Simulation summary

Task: estimate the PET-OMAD-S (machine-learned potential) result for W5MoN6 [Imm2] (+4.5% biaxial strain in the (001) plane, other dimensions held).
Answer: energy relative to the unstrained cell 94.90 meV/atom and mean in-plane stress, positive in tension 30.74 GPa

Task: estimate the MACE-MPA-0 (machine-learned potential) result for Cu4PdNiSn2 [Pmm2] ((001) biaxial strain, ε = -1%).
Answer: energy relative to the unstrained cell 1.647 meV/atom and mean in-plane stress, positive in tension -1.841 GPa

Q: What does PBEsol give for PbSn4S5 [I4/mmm] (under uniaxial strain of -1% in the [001] direction)?
A: The energy relative to the unstrained cell is 1.213 meV/atom and the uniaxial stress, positive in tension is -1.579 GPa.

Task: estimate the PBE result for Hf2ZrNbO8 [Pmm2] ((010) biaxial strain, ε = +1.2%).
Answer: energy relative to the unstrained cell 2.499 meV/atom and mean in-plane stress, positive in tension 2.911 GPa

Task: estimate the r2SCAN+D3(BJ) result for Ga4TeSe3 [P2/m] ((001) biaxial strain, ε = +3%).
Answer: energy relative to the unstrained cell 15.39 meV/atom and mean in-plane stress, positive in tension 3.067 GPa

Task: estimate the PET-OMAD-S+D3(BJ) (machine-learned potential) result for Cd4Zn2Se3Te3 [Cm] (under uniaxial strain of -1.2% in the [010] direction).
Answer: energy relative to the unstrained cell 0.614 meV/atom and uniaxial stress, positive in tension -0.571 GPa

Task: estimate the CHGNet 0.3.0 (machine-learned potential) result for Sr2HfTiO6 [P4/mmm] (-1.5% biaxial strain in the (100) plane).
Answer: energy relative to the unstrained cell 5.725 meV/atom and mean in-plane stress, positive in tension -4.601 GPa

Task: estimate the PBEsol result for Cs4BaBr6 [R-3c] (+2.4% uniaxial strain along [11-20]).
Answer: energy relative to the unstrained cell 1.150 meV/atom and uniaxial stress, positive in tension 0.366 GPa

Task: estimate the PBE result for Cu2CdHfO4 [C2/m] (+2% biaxial strain in the (001) plane).
Answer: energy relative to the unstrained cell 7.303 meV/atom and mean in-plane stress, positive in tension 4.054 GPa

Q: What does PBEsol give for Au3Ag4In5 [Cm] ((010) biaxial strain, ε = -1.5%) (remark: doubtful)?
A: The energy relative to the unstrained cell is 3.647 meV/atom.

Task: estimate the PBE result for PbCdSeTe [R3m] (ε_biax = +2.4% in the (10-10) plane, all other strains zero) (remark: doubtful).
Answer: energy relative to the unstrained cell 9.740 meV/atom

Task: estimate the PBEsol result for Sn4S2SeTe [C2/m] (+1% biaxial strain in the (100) plane).
Answer: energy relative to the unstrained cell 1.000 meV/atom and mean in-plane stress, positive in tension 0.710 GPa

Q: What does PET-OMAD-S+D3(BJ) (machine-learned potential) give for InGa3As4 [P-43m] (+2.4% biaxial strain in the (001) plane)?
A: The energy relative to the unstrained cell is 7.066 meV/atom and the mean in-plane stress, positive in tension is 1.976 GPa.

Task: estimate the PBE result for In3GaSbAs3 [Pm] ((001) biaxial strain, ε = -1.5%).
Answer: energy relative to the unstrained cell 3.988 meV/atom and mean in-plane stress, positive in tension -1.428 GPa

Q: What does PET-OMat-S (machine-learned potential) give for MgZnO2 [R-3m] (-2.4% uniaxial strain along [1-100], other dimensions held)?
A: The energy relative to the unstrained cell is 5.254 meV/atom and the uniaxial stress, positive in tension is -7.226 GPa.

Q: What does PBEsol give for cubic spinel zinc gallium oxide (under uniaxial strain of +3% in the [111] direction)?
A: The energy relative to the unstrained cell is 7.467 meV/atom and the uniaxial stress, positive in tension is 8.381 GPa.